Calculations on Sn4Sb2P (space group R-3m, #166) with r2SCAN+rVV10 yield a bulk modulus of 51 GPa.
Calculations on CdMgSi2P4 (space group I-4, #82) with DFT-r2SCAN yield a bulk modulus of 81 GPa.
With DFT-r2SCAN, we obtain for Rh4Mg8B (space group Fd-3m, #227) a bulk modulus of 83 GPa.
Calculations on Nd5AsS4 (space group I4/m, #87) with DFT-r2SCAN yield a bulk modulus of 88 GPa.
With DFT-r2SCAN, we obtain for AuPrGe (space group P6_3mc, #186) a bulk modulus of 91 GPa.
Calculations on WSeS (space group P-3m1, #164) with r2SCAN+D4 yield a bulk modulus of 54 GPa.
With DFT-r2SCAN, we obtain for NaCl (space group P6_3/mmc, #194) a bulk modulus of 21 GPa. As measured, NaCl (rock salt, Fm-3m) has a bulk modulus of 24 GPa.
With r2SCAN+U, we obtain for CoNa3O3 (space group P-1, #2) a bulk modulus of 57 GPa.